First-principles data

CaPbTe2 in R-3m
functional: MS1
energy of formation: -1.03 eV/atom